Calculated properties

* monoclinic Zr₂N₂O (001) (C2/m, #12), 13.4 Å thick film: PBEsol surface energy γ 2.62 J/m2
* orthorhombic TiV₂Ir (110) (Ama2, #40), 7.8 Å thick film: PBEsol surface energy γ 3.16 J/m2
* monoclinic Ni₂Ge₃O₈ (100) (C2/m, #12), 4.7 Å thick film: HSE06 surface energy γ 0.56 J/m2
* tetragonal Y₂HfP₃ (100) (I4/mmm, #139), 11.6 Å thick film: SevenNet-l3i5 (machine-learned potential) surface energy γ 1.19 J/m2
* tetragonal Nb₅Cr₄Fe (110) (P4/mmm, #123), 4.3 Å thick film: HSE06 (remark: doubtful: it includes the strain energy of another functional's geometry) surface energy γ 2.00 J/m2
* MnP-type FeAs (Pnma), (001) surface, 8.9 Å film: PBEsol (remark: not the ground state; doubtful) surface energy γ 1.83 J/m2
* monoclinic Fe₂Ir (110) (C2/m, #12), 7.9 Å thick film: PBEsol surface energy γ 3.20 J/m2
* trigonal ScInAl₂N₄ (112̄0) (P3m1, #156), 5.0 Å thick film: LDA (remark: doubtful: it includes the strain energy of another functional's geometry) surface energy γ 1.81 J/m2
* monoclinic MgZn₂ (001) (C2/c, #15), 12.1 Å thick film: r2SCAN surface energy γ 0.52 J/m2
* hexagonal ZrOsAs (101̄0) (P6̄2m, #189), 11.3 Å thick film: r2SCAN surface energy γ 2.10 J/m2
* tetragonal U₃Si (101), 4.8 Å thick film: PBEsol+SOC (remark: doubtful: it includes the strain energy of another functional's geometry) surface energy γ 1.95 J/m2
* monoclinic Au₃CuIn (110) (P2₁/c, #14), 8.7 Å thick film: LDA (remark: doubtful: it includes the strain energy of another functional's geometry) surface energy γ 1.42 J/m2